Computed values

ωB97M-V//PBE0-D3(BJ) gives the gas-phase reaction WOCl4 → WCl4 + O (remark: not checked against measurements; unsure, as CCSD(T) disagrees) a reaction enthalpy at 298 K of 558.9 kJ/mol.

ωB97M(2)//PBE0-D3(BJ) gives the gas-phase reaction Ni(dmap)2 + H2O → Ni(OH)(dmap) + Hdmap (dmap: 1-dimethylamino-2-propoxo) (remark: not checked against measurements; far from the other functionals; a ground state's spin is unsure) a reaction enthalpy at 298 K of 144.3 kJ/mol.

CCSD(T)//ωB97X-D3(BJ) gives the gas-phase protolysis InCl3 + HCOOH → In(HCOO)Cl2 + HCl a reaction enthalpy at 298 K of -12.1 kJ/mol.

CCSD(T)//PBE0-D3(BJ) gives the gas-phase reaction Mo(O)Et4 → Mo(O)HEt3 + C2H4 (remark: not checked against measurements) a reaction enthalpy at 298 K of 72.2 kJ/mol.

PW6B95-D3(BJ)//ωB97X-D3(BJ) predicts that the gas-phase addition Ta((CH3)3CN)(N(CH3)2)3 + BH3 → TaH(BH2NC(CH3)3)(N(CH3)2)3 (remark: not checked against measurements) has a reaction enthalpy at 298 K of -135.6 kJ/mol.

r2SCAN+rVV10//PBE0-D3(BJ) gives the gas-phase reaction Al(dmap)I2 → Al(dmap)I + I (dmap: 1-dimethylamino-2-propoxide) (remark: not checked against measurements) a reaction enthalpy at 298 K of 353.1 kJ/mol.

r2SCAN-D4//ωB97X-D3(BJ) predicts that the bimolecular gas-phase exchange MoO2Cl2 + Si2H6 → MoH(O)2Cl + SiH3SiH2Cl (remark: not checked against measurements) has a reaction enthalpy at 298 K of 54.4 kJ/mol.

r2SCAN-D4//ωB97X-D3(BJ) gives the gas-phase abstraction Ru(chd)(CO)3 + Cl → Ru(cyclo[CH2CHCHCHCHCH])(CO)3 + HCl (chd: 1,3-cyclohexadiene) (remark: the same calculation in ωB97M-V missed its lab check on transition metals' reaction enthalpies) a reaction enthalpy at 298 K of -82.9 kJ/mol.